Calculated properties

thermal ALD of NiSi on Ni/Si-terminated NiSi(010) (axes b < a < c) from NiCp(NO), then SiCl4, then H2, doses: 10 Pa for 2 s then 100 Pa for 10 s then 100 Pa for 10 s, with 5 s purges by a mean-field microkinetic model on optB88-vdW//rev-vdW-DF2 (worse than guessing on published processes) (remark: this model missed its lab check; growth from the precursor alone may be false; the model has no sink for the precursor's carbon, so any that stays limits growth; saturation is unsure, as dense layers rebuild the surface; no growth of NiSi, with solid Si3N4 favoured; that may be false, as this functional puts deposition too far uphill) => net Ni growth per cycle (100 °C) 0.00 atoms/nm², net Si growth per cycle (100 °C) 0.00 atoms/nm²